Q: What does r²SCAN+U shifted to the HSE06 gap give for Ca2ScWO6 (P21/c)?
A: The refractive index at 589 nm normal to the ab plane is 1.66, the refractive index nb at 589 nm is 1.92 and the index of refraction along a at a wavelength of 589 nm is 1.98.

Task: estimate the r²SCAN+rVV10 shifted to the HSE06 gap result for AuBaTe3Y (P2_1/m, no. 11).
Answer: refractive index nb at 589 nm 3.31, refractive index at 589 nm for light polarized at 35° to a 3.31 and refractive index at 50° from [001] at a wavelength of 589 nm 3.47

Q: What does r²SCAN+rVV10 shifted to the HSE06 gap give for AcF2I (P-3m1, no. 164)?
A: The RI at 589 nm (polarization ⊥ c) is 1.92 and the nc(589 nm) is 1.94.

Task: estimate the r²SCAN+rVV10 shifted to the HSE06 gap result for K3TlPu2Se6 (C2/m).
Answer: refractive index at 589 nm for light polarized at 6° to a 2.15, refractive index nb at 589 nm 2.55 and refractive index approximately perpendicular to (001) at a wavelength of 589 nm 2.53

Q: What does r²SCAN+rVV10 shifted to the HSE06 gap give for C8H8O3 (Cc)?
A: The refractive index nb at 589 nm is 1.57, the refractive index at 24° from [001] at a wavelength of 589 nm is 1.77 and the refractive index at 589 nm for light polarized at 40° to a is 2.09.

Q: What does r²SCAN shifted to the HSE06 gap give for CuLu2O4 (I4/mmm, no. 139)?
A: The RI at 589 nm (polarization ⊥ c) is 2.56 and the nc(589 nm) is 1.96.

Task: estimate the r²SCAN shifted to the HSE06 gap result for Ag5(PO4)Se (P4/nmm).
Answer: RI at 589 nm (polarization ⊥ c) 2.67 and nc(589 nm) 2.55

Task: estimate the r²SCAN+U shifted to the HSE06 gap result for AgNiF4 (P21/c).
Answer: refractive index at 5° from [001] at a wavelength of 589 nm 1.93, refractive index nb at 589 nm 2.18 and refractive index at 589 nm for light polarized almost perpendicular to the bc plane 2.21

Q: What does r²SCAN+U+rVV10 shifted to the HSE06 gap give for I6In2RbTi (P1, no. 1)?
A: The refractive index at 589 nm for light polarized at 32° to a is 2.18, the refractive index at 21° from [001] at a wavelength of 589 nm is 2.34 and the index of refraction at 31° to the b-axis for a wavelength of 589 nm is 2.60.

Task: estimate the r²SCAN+U shifted to the HSE06 gap result for CaFeO6Ti2 (P4_2/nmc, no. 137).
Answer: RI at 589 nm (polarization ⊥ c) 2.55 and nc(589 nm) 2.60

Task: estimate the r²SCAN shifted to the HSE06 gap result for smithite (AgAsS2) (C2/c).
Answer: refractive index at 589 nm normal to the ab plane 3.10, refractive index nb at 589 nm 3.18 and index of refraction along a at a wavelength of 589 nm 3.32
When it is measured, the refractive index is 3.27 (smithite, at 589 nm, uncertainty 0.09, strongly birefringent).

Q: What does r²SCAN shifted to the HSE06 gap give for CsO8PdS2 (P-1, no. 2)?
A: The index of refraction along a at a wavelength of 589 nm is 0.52, the index of refraction at 28° to the b-axis for a wavelength of 589 nm is 1.60 and the refractive index at 12° from [001] at a wavelength of 589 nm is 2.54.

Q: What does r²SCAN shifted to the HSE06 gap give for K4MgO12W3 (P-1, no. 2)?
A: The refractive index at 589 nm for light polarized at 52° to a is 1.74, the index of refraction at 27° to the b-axis for a wavelength of 589 nm is 1.75 and the refractive index at 36° from [001] at a wavelength of 589 nm is 1.75.

Q: What does r²SCAN+rVV10 shifted to the HSE06 gap give for C7H3NO6U (P2_12_12_1, no. 19)?
A: The index of refraction along a at a wavelength of 589 nm is 1.68, the refractive index nb at 589 nm is 1.81 and the nc(589 nm) is 1.86.

Q: What does r²SCAN shifted to the HSE06 gap give for Cl2Na5PS4 (Amm2, no. 38)?
A: The index of refraction along a at a wavelength of 589 nm is 1.82, the refractive index nb at 589 nm is 1.84 and the nc(589 nm) is 1.85.

Q: What does r²SCAN+U shifted to the HSE06 gap give for CaFeGaO4 (Cmcm, no. 63)?
A: The index of refraction along a at a wavelength of 589 nm is 1.83, the refractive index nb at 589 nm is 1.93 and the nc(589 nm) is 1.97.

Q: What does r²SCAN+U shifted to the HSE06 gap give for Al3FeO8Sr2 (P2_1, no. 4)?
A: The refractive index at 15° from [001] at a wavelength of 589 nm is 1.70, the refractive index nb at 589 nm is 1.71 and the refractive index at 589 nm for light polarized at 19° to a is 1.72.

Q: What does r²SCAN+U shifted to the HSE06 gap give for LaO6SrTi2 (Pc, no. 7)?
A: The refractive index at 589 nm normal to the ab plane is 0.52, the refractive index nb at 589 nm is 1.40 and the index of refraction along a at a wavelength of 589 nm is 1.44.

Q: What does r²SCAN+rVV10 shifted to the HSE06 gap give for AsAuRb2S4 (P2_1/m, no. 11)?
A: The refractive index at 589 nm for light polarized at 14° to a is 2.14, the refractive index at 16° from [001] at a wavelength of 589 nm is 2.34 and the refractive index nb at 589 nm is 2.56.

Task: estimate the r²SCAN shifted to the HSE06 gap result for ordered Cs0.5Rb0.5IO3 (Pm, no. 6).
Answer: nc(589 nm) 1.84, index of refraction along a at a wavelength of 589 nm 1.91 and refractive index nb at 589 nm 1.97

Task: estimate the r²SCAN+rVV10 shifted to the HSE06 gap result for Cs2HgS4Ti (Fddd, no. 70).
Answer: index of refraction along a at a wavelength of 589 nm 2.29, refractive index nb at 589 nm 2.18 and nc(589 nm) 2.15

Task: estimate the r²SCAN+rVV10 shifted to the HSE06 gap result for Ac2NI2Cl (Ibam).
Answer: index of refraction along a at a wavelength of 589 nm 2.27, refractive index nb at 589 nm 2.28 and nc(589 nm) 2.32

Q: What does r²SCAN+rVV10 shifted to the HSE06 gap give for La3BiTe3 (R-3)?
A: The RI at 589 nm (polarization ⊥ c) is 3.28 and the nc(589 nm) is 3.27.

Task: estimate the r²SCAN+rVV10 shifted to the HSE06 gap result for Be2Br8KNp (R-3, no. 148).
Answer: RI at 589 nm (polarization ⊥ c) 1.82 and nc(589 nm) 1.85